- monoclinic SnZnSbP [Cc]: r2SCAN+rVV10 elastic constant (C46) -0.6 GPa
- C10H13NaO9 [P-1]: r2SCAN+rVV10 elastic constant (C45) -0.5 GPa, elastic constant (C46) -0.5 GPa, elastic constant (C56) 0.1 GPa
- CaMgPtSn [Amm2]: r²SCAN elastic constant (C44) 30.9 GPa, elastic constant (C55) 31.0 GPa, elastic constant (C66) 58.5 GPa
- monoclinic In2Se5 [C2/m]: r2SCAN+rVV10 elastic constant (C46) -2.4 GPa